DFT results

crystal  space group  system  method  remark  result  expt.
chalcopyrite CuInSe2  I-42d  (110) surface, 6.1 Å film  MS2  -  electron affinity 4.50 eV  CuInSe2 (I-42d): electron affinity 4.6 eV
hexagonal ordered W₀.₅Mo₀.₅S₂  P-6m2  neutral molybdenum on the sulfur site (Mo_S) (next to 3 Mo), 24-atom supercell  r²SCAN  -  net spin moment of the cell 2 μB; largest spin moment on one atom 2.047 μB  -
CaAl2Si2-type BaCd2As2  P-3m1  Al substituting for Cd, 8.33% Al  PBE  doubtful  net spin moment of the cell 0.406 μB; largest spin moment on one atom 0.018 μB  -
Hg3Zn5S8  Pm  -  PBE  doubtful: it includes the strain energy of another functional's geometry  formation energy -0.52 eV/atom  -
rock-salt ZnO  -  copper incorporated on the zinc sublattice (Cu_Zn), 1 in every 16 substituted  PBEsol  -  substitution energy 2.05 eV  -
Pt6Si2Ge  P-6  -  LDA  -  density of states within about 0.4 eV of the Fermi level 0.237 states/eV per atom  -
trigonal Ge₂Sb₂Se₅  P-3m1  two-dimensional crystal, 1-layer slab  rev-vdW-DF2  -  formation energy -0.23 eV/atom  -
Sn5Ge3  P-43m  -  PBEsol  -  density of states within about 0.4 eV of the Fermi level 0.113 states/eV per atom  -
hexagonal SiC  P6₃/mmc  neutral carbon vacancy (V_C), 48-atom supercell  PBE  doubtful  density of states within about 0.4 eV of the Fermi level 0.052 states/eV per atom  -
cubic PtCu₃  Pm-3m  (111)-oriented surface, film 8.6 angstroms in thickness  PW91  -  density of states within about 0.2 eV of the Fermi level 0.371 states/eV per atom  -
gamma′-Co₃Ti  -  -  PBEsol  -  lattice constant a 3.542 Å  a = 3.613 Å (cubic)
hexagonal VMoS₄  P-6m2  neutral sulfur vacancy (Vac_S) (next to 3 V), 24-atom supercell  PBE+D3(BJ)  -  density of states within about 0.4 eV of the Fermi level 0.240 states/eV per atom  -